Calculations on the gas-phase dissociative electron attachment e⁻ + HfF2(NMe2)2 → HfF(NMe2)2 + F⁻ with ωB97M-V//ωB97X-D3(BJ) (remark: not checked against measurements) yield a thermochemical threshold E_th(0 K) of 3.67 eV.